| Crystal | Symmetry | System | Functional | Shortest Sb–Se separation, defect charge 0 [Å] | off-centre displacement of the Sb atom at charge 0 [Å] | Shortest Sb–Zn separation, defect charge -1 [Å] | off-centre displacement of the Sb atom at charge -1 [Å] |
|---|---|---|---|---|---|---|---|
| MgZn3Se4 | P-43m | Sb on Zn's site, an ordered alloy | HSE | 2.73 | 0.76 | 2.66 | 0.79 |